NiFe2As in I4/mmm, (1 0 0) surface, 7.0 Å thick film
functional: r²SCAN
surface energy γ: 1.7 J m-2

BaPtGa3, (100) film, about 11 Å thick, with Al for the outermost Ga
functional: PBEsol
D(E) averaged from about 0.2 eV below to about 0.2 eV above EF: 0.641 states/eV per atom

TaNb2Se6H3 in Cm
functional: PET-MAD-S 1.6+D3(BJ) (machine-learned potential)
volume: 17 Å³/atom

Ga2AsBi in I-42d, (1 1 0) surface, 10.6 Å thick film
functional: HSE12s+SOC
EA: 3.8 eV

VB3 in C2/m, neutral B monovacancy (7-fold site), supercell of 24 atoms, under vanadium-rich conditions
functional: PBEsol
formation energy E_f: 2.0 eV

ZnSn2PbSe2S2 in P1
functional: BEEF-vdW
remark: doubtful: it includes the strain energy of another functional's geometry
E_mix (ref. PbSn2ZnS4 and PbSn2ZnSe4, both Cm): 2.588 meV/atom

Pt2Ni12Si7 in P-6, Co substituting for Ni (site 4 of 4), 4.17% Co
functional: r²SCAN
D(E) averaged from about 0.4 eV below to about 0.4 eV above EF: 0.419 states/eV per atom
spin polarization around the Fermi energy: -3.45 %
total magnetic moment per cell: 1.059 Bohr magnetons
largest local spin magnetic moment μ_spin: 1.174 Bohr magnetons

In6Ag7 in R-3m, (10-11) surface, 9.6 Å thick film
functional: r2SCAN+D4
surface energy γ: 0.8 J m-2

Al4Pt2TaTi in Pmm2, neutral Pt monovacancy (next to 6 Al, 2 Pt, 2 Ta and 2 Ti), 32-atom supercell
functional: PBEsol
D(E) averaged from about 0.4 eV below to about 0.4 eV above EF: 0.666 states/eV per atom

Mo3Ir in Pm-3n, Au substituting for Mo, 1 in 24
functional: HSE06
D(E) averaged from about 0.4 eV below to about 0.4 eV above EF: 0.704 states/eV per atom

In4PAs3 in Cm
functional: rMS-RPBEl
remark: doubtful: the gap is so narrow that the bands may be crossed or inverted
calculated minimum direct band gap: 0.064 eV

Sr3SiO in Imma, Sb substituting for Si, 1 in 8
functional: r²SCAN
a: 7.125 angstrom
cell length b: 10.07 angstrom
lattice parameter c: 7.163 angstrom
doped-site bond distance d_avg, averaged over the 12 nearest neighbours: 3.642 angstrom
volume change per atom: 0.382 %